First-principles data

We ran r²SCAN on NiIr2Zn4 [I4/mmm] and found that its volume per atom is 14 Å3/atom.

When monoclinic LaCoF₇ [P2₁/c, no. 14] is calculated with r2SCAN+U, the volume per atom is 14 Å3/atom.

We ran r²SCAN on monoclinic Ca₂AgGa₂ [C2/m, no. 12] and found that its volume per atom is 24 Å3/atom.

When Ba3Y2MoO9 [C2/c] is calculated with r²SCAN, the volume per atom is 15 Å3/atom.

When orthorhombic LaCu₁₀Ag [Pmmm, no. 47] is calculated with r²SCAN, the volume per atom is 14 Å3/atom.

We ran r²SCAN on hexagonal Y₃PtIn₅ [P6̄2m, no. 189] and found that its volume per atom is 24 Å3/atom.

We ran r²SCAN on NiRh3 [Pmmm] and found that its volume per atom is 13 Å3/atom.

When hexagonal MnCo₃ [P6̄m2, no. 187] is calculated with r²SCAN, the volume per atom is 12 Å3/atom.

When monoclinic Cs₂Ge₃Cl₈ [C2/m, no. 12] is calculated with r2SCAN+rVV10, the volume per atom is 31 Å3/atom.

When K2Hf(BO3)2 [R-3m] is calculated with r²SCAN, the volume per atom is 13 Å3/atom.

When monoclinic Hf₂Cr₃Co [C2/m, no. 12] is calculated with r²SCAN, the volume per atom is 15 Å3/atom.

When tetragonal CuAgAl₂ [P4/mmm, no. 123] is calculated with r²SCAN, the volume per atom is 15 Å3/atom.